Computed values

With LAK on r2SCAN geometries, we obtain for a Ga atom (bonded to 5 O; to 4 O without the defect; 3.36 Å from the defect) at interstitial H (charge -1; as H on metal; nearest metals Ga at 1.7 Å, In at 1.8 Å, Zn at 3.0 Å, In at 3.0 Å and Zn at 3.1 Å) in amorphous InGaZnO_x (In/Ga/Zn molar ratio 2/1/2) (remark: such values missed their lab check; a learned potential made the glass; usually not the lowest form at this charge; includes a lasting rearrangement of the glass) a gallium-71 quadrupolar coupling C_Q of 13.2 MHz.
With DD-r2SCAN, we obtain for the complex formed by a substitutional Mg impurity at the Si site and a substitutional vanadium impurity at the Si site in 4H-silicon carbide (energetically preferred configuration in each charge state) (remark: not checked against measurements) a minimum principal component of the elastic dipole tensor for q = 0 (positive = expansive) of 9.6 eV, a P2 (q = 0), elastic dipole tensor eigenvalue with P1 ≤ P2 ≤ P3 (positive for expansion) of 13.3 eV and a maximum eigenvalue of the elastic dipole tensor Pij for q = 0 (positive = expansive) of 18.7 eV.
With RPBE//r2SCAN+rVV10, we obtain for the etch step *AlF + *O + HF(g) + HF(g) → *AlF-F + *O-H + HF(g), where F is shared with Al (HF splitting its H-F bond over AlF and O, with a second HF as the proton's relay) on α-Al2O3(1-102) fluorinated to 8.2 terminal F and 8.2 bridging F per nm² (at a site with one Al that starts bonded to O at 1.83, O at 1.85, O at 1.88, O at 1.94, O at 2.00 and F at 1.93 Å, 1.22 nm² cell) (remark: not checked against measurements; the surface is metastable, as it has a lower form) a co-adsorption energy of the two reactant molecules (negative if bound) of -1.26 eV.
Calculations on Si_O in monoclinic gallium oxide (3-fold O site (2 tetrahedral Ga neighbors), q = 0, off-site Si configuration) with HSE06 (partly with r2SCAN force constants) + T-matrix (remark: not checked against measurements) yield a first (lowest) phonon-scattering resonance frequency, from phase shifts, whether sharp or broad of 3.0 THz.
With binary-encounter-Bethe (BEB) theory on G0W0 levels//ωB97X-D3(BJ), we obtain for gaseous SiFCl2I (name: dichlorofluoroiodosilane) (remark: not checked against measurements) a Maxwell-averaged electron ionisation rate coefficient ⟨σv⟩ at Te = 2 eV of 3.2e-16 m³/s, a Maxwell-averaged electron ionisation rate coefficient ⟨σv⟩ at Te = 3 eV of 2.9e-15 m³/s, a Maxwell-averaged electron ionisation rate coefficient ⟨σv⟩ at Te = 5 eV of 2e-14 m³/s and a Maxwell-averaged electron ionisation rate coefficient ⟨σv⟩ at Te = 10 eV of 1.1e-13 m³/s.
With r2SCAN+rVV10, we obtain for the reaction Ga(NMe2)2* + F* → GaF(NMe2)2(g) at the added Ga atom (originally bonded to 6 F) on GaF3(01-12) with one added GaF3 unit (2.01 nm² cell) (remark: not checked against measurements; a state may be metastable) an E_des of the etch product of 4.41 eV.
Calculations on a Cl atom (bonded to Mo, and to Si of the surface; one of 2 alike) of intact adsorbed MoOCl4 on pristine CoSi2(111) terminated by a complete Si–Co–Si triple layer (adsorbed at an areal density of 0.91/nm²) with r2SCAN ΔSCF on r2SCAN+rVV10 geometries (remark: not checked against measurements; partly dissociated, with a bond stretched by over 18%; at best metastable, as a reacted form is lower) yield a BE(Cl 2p3/2) + Φ(adsorbate-free surface) − BE(Cl 2p3/2, Cl bonded to Mo in MoOCl4 gas) of -1.78 eV, a Cl 2p3/2 BE shift, initial-state part (adsorbate-free surface WF added, reference: Cl bonded to Mo in gas-phase MoOCl4) of 0.44 eV and a Cl 2p3/2 BE shift due to final-state effects, referenced to Cl bound to Mo in MoOCl4 vapor (WF of the adsorbate-free surface added to the BE) of -2.22 eV.
With rev-vdW-DF2, we obtain for N at a subsurface interstitial site of the Al/Rh-terminated RhAl(110) surface (4 N* per cell, areal density 5.3 nm⁻², weakest-binding one moved to its minimum-energy site 2.15–4.3 Å under the surface, other N* staying adsorbed) (remark: this method missed its lab check on pure metals; reference state: metastable, as a structure with two adatoms bonded lies lower) an energy relative to the adsorbed state N* of 1.90 eV.
With r2SCAN ΔSCF on r2SCAN+rVV10 geometries, we obtain for a C atom (bonded to 3 H and N; C-N 1.47 Å; one of 4 alike) of intact adsorbed Sn(NMe2)4 on bare (001) surface of C54-TiSi2 (adsorbed at an areal density of 0.64/nm²) (remark: not checked against measurements; the thin slab distorts; the surface is metastable, as it has a lower form; partly dissociated, with a bond stretched by over 18%; at best metastable, as a reacted form is lower) a Fermi-referenced carbon 1s binding energy plus the adsorbate-free surface's work function, minus the 1s binding energy of carbon bonded to 3 H and N in gaseous Sn(NMe2)4 of -1.77 eV, an initial-state ΔBE of C 1s (reference: C bonded to 3 H and N in Sn(NMe2)4 vapor, work function of the adsorbate-free surface added) of 0.26 eV and a final-state (screening) part of the C 1s shift (relative to C bonded to 3 H and N in gaseous Sn(NMe2)4, after adding the adsorbate-free surface's work function) of -2.03 eV.
With LAK on r2SCAN geometries, we obtain for an In atom (neighbours O at 2.02, 2.05, 2.09 and 2.18 Å; nearest metal Ga at 3.10 Å; 2.2 Å from the defect) at an O vacancy with one H 3.1 Å away (charge 0; as H on metal; the missing O was bonded to 1 In and 2 Ga; the metals nearest to the vacant site are Ga at 1.9 Å, Ga at 2.2 Å, In at 2.2 Å, Ga at 2.6 Å and Ga at 3.5 Å) in amorphous In-Ga oxide (In:Ga = 1:1) (remark: a learned potential made the glass; it may ionize in a larger cell; this form is never the stable one in HSE06) a local s spin magnetization inside the PAW sphere of 0.015 electrons, an α minus β p-electron population in the atom's PAW sphere of 0.013 electrons and a spin-up minus spin-down d occupation in the atom's PAW sphere of 0.007 electrons.
With LAK on r2SCAN geometries, we obtain for Ge (Fd-3m) with V on 1.56% of the Ge sites (6.8×10²⁰ cm⁻³) (periodic array of neutral dopants, at the undoped r2SCAN lattice, no spin-orbit coupling, conduction band edge taken at L) (remark: not checked against measurements) a mean energy of the majority-spin V d level in the conduction band relative to the VBM of 1.22 eV, a bottom of the majority-spin V d level in the conduction band, above the valence band edge of 0.89 eV, an E_top − E_VBM of the majority-spin V d resonance in the conduction band of 1.60 eV, an occupation of the V d level in the conduction band in the majority-spin channel of 0.0 % and a localization on V of the majority-spin V d level in the CB of 48 %.
Calculations on gaseous LaH(OiPr)2⁻ (doublet, anion of: hydridodiisopropoxolanthanum) with ωB97X-D3(BJ) yield a central atom–ligand distance d(La–H) of 2.238 angstrom, a central atom–ligand distance d(La–O) of 2.209 angstrom, a H–La–O interatomic angle of 107 ° and a ∠O–La–O of 106 °.
Calculations on the ligand transfer F* + BCl3 → Cl* + BFCl2, which hands Cl to a top Sc atom (originally bonded to 5 F; already with 1 Cl in place of as many F) on fivefold-coordinated site on ScF3(100) (1.62 nm² supercell) with r2SCAN+rVV10 (remark: other bonds change too; the product has a lower form) yield a zero-point correction to ΔEr, non-interacting reactants to non-interacting products of 0.02 eV.
Calculations on a surface Hf atom (bonded to 6 O, and to F of the adsorbate; 3.7 Å below the adsorbate-free surface's top heavy atom) beside intact adsorbed MoF6 on non-crystalline HfO2 carrying 6.7 fluorine atoms per nm² of surface (adsorbed at an areal density of 0.84/nm²) with r2SCAN ΔSCF on r2SCAN+rVV10 geometries (remark: its lab check passed, but had no case like this; one small patch, and a learned potential made the glass; the surface is metastable, as it has a lower form; a bond of the surface opens; less sure for a transition metal in a compound) yield a Hf 4f7/2 relative binding energy (substrate line set to zero) of 0.29 eV, a Hf 4f7/2 CLS in the initial-state approximation, relative to the substrate peak of 0.22 eV and a screening component of the substrate-referenced hafnium 4f7/2 binding-energy shift of 0.07 eV.
Calculations on silicon–oxygen bond rupture by F⁻ in water for the SiF3–OZr(OH)3 cluster representing zirconium silicate (explicit solvation by 3 further H2O, 1 mol dm⁻³ etchant, by an associative mechanism) with r2SCAN-D4/SMD//B3LYP-D4 (remark: this method missed its lab check; includes the metal's uptake of water; the metal may hold too few waters; forms with a further bridge, which can be much lower, were left out) yield a ΔG of the reactant complex vs. separated reactants (25 °C) of -34.7 kJ mol⁻¹, a relative Gibbs energy of TS1 (Si-F formation, 25 °C, separated reactants taken as zero) of -31.4 kJ mol⁻¹, a Gibbs free energy at 25 °C of adduct intermediate Int1 referenced to the infinitely separated reactants of -50.5 kJ mol⁻¹, a relative Gibbs energy of TS2 (2 H transfers, 25 °C, separated reactants = 0) of -25.5 kJ mol⁻¹, a second-intermediate free energy referenced to the free reactants (adduct, 25 °C) of -35.6 kJ mol⁻¹ and a Gibbs energy at 25 °C of the third activated complex (formation of the Si–O bond and transfer of hydrogen) taking the separated reactants as zero of -15.3 kJ mol⁻¹.
Calculations on the second transition state (TS2) in the mechanism by which H3PO4 cleaves the In–O bond of InCl2(H2O)-OIn(OH)2(H2O) (a cluster representing In2O3) in water (3 further explicit waters, etchant at 1 mol/L, a path on which the metal first binds the new group; at this point: In-O breaks and H transfer) with B3LYP-D4/C-PCM yield an In-O bond distance (bond to the leaving group) of 2.565 angstrom and an absolute value of the imaginary frequency of 537 cm-1.
With rev-vdW-DF2, we obtain for Al(CH3CH(CH2)CH3)2Cl adsorbed on the Al/Ru-terminated RuAl(110) surface (remark: this method missed its lab check on binding energies) a free energy of adsorption with harmonic vibrational contributions at 200 °C and 10 Pa of -1.11 eV, a free energy of adsorption with harmonic vibrational contributions at 300 °C and 10 Pa of -0.79 eV and a free energy of adsorption with harmonic vibrational contributions at 400 °C and 10 Pa of -0.47 eV.
With HSE06 on r2SCAN geometries, we obtain for an In atom (bonded to 5 O and 1 H; to 5 O without the defect; 2.28 Å from the defect) at interstitial H (charge -1; as H on metal; nearest metals Ga at 1.6 Å, In at 2.3 Å, In at 2.9 Å, In at 3.5 Å and In at 3.6 Å) in indium gallium oxide (amorphous, 2 In per 1 Ga) (remark: such values missed their lab check, which had only other elements; a learned potential made the glass; usually not the lowest form at this charge; includes a lasting rearrangement of the glass; the sign means little, as η is near 1) a C_Q(¹¹⁵In) of 293 MHz.
With RPBE on r2SCAN geometries, we obtain for Fe_i in Mo2N (dimolybdenum nitride) (I41/amd) (remark: not checked against measurements; the host's order may not be its lowest; the perfect host can distort, which makes this less sure) a solution energy of Fe relative to bulk Fe of 3.16 eV.
With r2SCAN+rVV10, we obtain for the reaction Si-N + HBr → Si-Br + H-N of one molecule with one Si-N bond in a-Hf2Si2O5N2 (at one 1.75 Å bond picked for a low transition state and as typical, with the attacked Si bonded to 2 O and 2 N, and the leaving N to 3 Si at angles of 110° and 120° to the bond, in the product) (remark: a learned potential made the glass; other bonds change too; the attacked bond doesn't fully break) a Bader charge on the attacked Si atom of 3.02 e, a q_Bader(leaving N) of -2.00 e, a partial charge (Bader) on the molecule's Br of -0.59 e and a net atomic charge of the transferred H from Bader analysis of 0.47 e.
With r²SCAN, we obtain for the 18 O atoms (those within 4 Å of the defect) at an O vacancy holding one H (charge -1; as H on metal; the missing O was bonded to 4 Ga; nearest metals Ga at 1.4 Å, Ga at 1.8 Å, Ga at 2.3 Å, Ga at 2.5 Å and Ga at 3.3 Å) in amorphous In-Ga oxide (In:Ga = 1:5) (remark: not checked against measurements; a learned potential made the glass; it may ionize in a larger cell; metals trap two of the electrons, and in HSE06 such forms are almost never as stable as charge +1; without the cell's charged background, about 0.2 eV higher per unit of positive charge) a site-averaged initial-state O 1s CLBE shift relative to the same sites without the defect of -0.18 eV.
Calculations on one Cl atom on free-standing graphene with a divacancy whose 4 rim atoms each carry one H with r2SCAN+rVV10 (remark: r2SCAN+rVV10 missed the one such barrier measured; the atom probably desorbs more easily than it passes) yield an activation barrier for migration from the landing site through the 2D layer of 3.90 eV.
Calculations on gaseous W(C2Me2)(CO)5⁺ (doublet, cation of: (2-butyne)pentacarbonyltungsten) with ωB97X-D3(BJ) yield a W Hirshfeld charge of 0.18 e, a Hirshfeld charge on the 2-butyne ligand of 0.18 e, a Hirshfeld q_min(CO ligand) of 0.10 e, a Hirshfeld charge of the most positive CO ligand of 0.15 e, an integrated spin density on the W atom (Hirshfeld partitioning) of 0.46 and a Hirshfeld spin population on the 2-butyne ligand of 0.2.
Calculations on near-interface V_O, amorphous Al2O3 on 1L MoS2 (2.8 Å deep in the a-Al2O3 layer measured from interface 2, bonded to 3 Al) with HISS (remark: one site in one model; shallow levels aren't counted; a nearby site is lower; a lower state of another sort isn't counted; a lower structure may be missing) yield an equilibrium defect charge for any Fermi-level position within the band gap of monolayer MoS2 of 2 e.
Calculations on Hf_La in hexagonal lanthanum oxide (M_tot = 1 μ_B at q = 0, M_tot = 0 μ_B at q = -1, metastable state at q = 0) with DD-r2SCAN (remark: one charge is never the lowest (negative U); such values missed their lab check) yield a ΔE_rel at q = 0, initial geometry q = -1 of 0.85 eV, a SHR in charge state 0, from the geometry of charge state -1 of 25, an effective harmonic phonon energy of the q = 0 potential energy curve in the 0/-1 configuration coordinate diagram of 26 meV, a ΔE_rel at q = -1, initial geometry q = 0 of 0.70 eV, a SHR in charge state -1, from the geometry of charge state 0 of 20 and an effective harmonic phonon energy of the q = -1 potential energy curve in the 0/-1 configuration coordinate diagram of 25 meV.
Calculations on Hf on Si's site next to O on N's site in β-Si3N4 (P63/m) (charge 0, spin 1/2, on the N site with 3 Si at a mean 1.73 Å, about Cs symmetry, nucleus: Hf with 4 N at 1.99 to 2.61 Å and 1 O at 2.08 Å, part of the defect and with the most spin) with PBEsol on HSE06 geometries (remark: this charge is never the stable one) yield a spin-up minus spin-down electron count in the atom's Voronoi cell of 0.407 electrons.
With r²SCAN, we obtain for Ga_In-Ga_In in bixbyite indium oxide (Ia-3) (energetically preferred configuration in each charge state) (remark: the pair may not be bound; one charge would lose its carrier to a band; not checked against measurements) a transition level ε(1+/0) measured from the VBM of -0.06 eV, a pressure coefficient of the (+1/0) transition level relative to the valence band maximum of -13 meV/GPa and a pressure coefficient of EC − ε(+1/0) of 47 meV/GPa.
With r²SCAN, we obtain for Cl_O-Si_Zr in monoclinic zirconia (charge -1, on the O site with 3 Zr at 2.05 to 2.16 Å, atom: Zr with 6 O at 2.09 to 2.33 Å and 1 Cl at 2.76 Å, 2.8 Å from the defect) a net Bader charge on Zr in the ground state of 2.54 e and a Bader charge difference Δq of Zr (defective minus pristine crystal) of -0.12 e.
With RPBE//r2SCAN+rVV10, we obtain for the reaction YCl3(NH3)* + 3 H* (on O) → Y vacancy holding 3 H + YCl3(NH3)(g) at a top Y atom (originally bonded to 5 O) on bare bixbyite Y2O3(111) (1.94 nm² cell) (remark: not checked against measurements; a state may be metastable) an E_des of the etch product of 3.92 eV.
With B3LYP-D4/C-PCM, we obtain for the first intermediate in the aqueous cleavage of the Si-N bond of Si(OSiH3)3-NHSiH3 (a cluster model of silicon oxynitride) by water (helped by NH3) (3 further explicit waters, etchant at 1 mol/L, associative path; at this point: adduct) a Si-N bond distance (bond to the leaving group) of 1.724 angstrom.
Calculations on the reaction GeH3SiH3(g) + H* → SiH3* + GeH4(g) (exchange with a surface group; the molecule's Si atom gives one of its own H atoms to the leaving group, and takes the surface's) at a surface Ge atom on H-passivated Ge(001)-(2×1) (2.56 nm² supercell) with HSE06-D3(BJ)//r2SCAN+rVV10 (remark: not checked against measurements) yield an E_ads before reaction (negative = bound) of -0.56 eV, a reaction energy from separated reactants to separated products of -0.38 eV, a reaction energy excluding product desorption (separated reactants to adsorbed products) of -0.66 eV and an energy needed to release the adsorbed product into the gas phase of 0.28 eV.
With HISS, we obtain for H_i in a-In-W-O (In:W = 5:1) (165-atom model no. 4) (remark: a learned potential made the glass; the activation energy is too high, to judge by measurements on In-Ga-Zn oxides) a long-range Em from the lowest-energy site in the +1 charge state of 1.62 eV.